DFT results

## ThNpO2Se2 [#74]
r2SCAN results
remark: doubtful: it includes the strain energy of another functional's geometry
ΔH_mix relative to NpOSe (P4/nmm) and ThOSe (P4/nmm): -31.35 meV atom⁻¹